DFT results

formula & symmetry & system & theory & result \\
\hline
AgNiRu & Fmm2, #42 & - & DFT-r2SCAN & magnetization M 0.7 μB per atom \\
λ-BNdO3 & - & under an applied pressure of 3 GPa & HSEsol & highest spin magnetic moment among all atomic sites 2.897 Bohr magnetons \\
CSiSnTa & Pmm2, #25 & - & PET-MAD-S 1.6 (machine-learned potential) & E_form 0.5 eV/atom \\
S2SeSn4Te & Pmmm, #47 & - & DFT-PBEsol & cell volume per atom 26 Å3/atom \\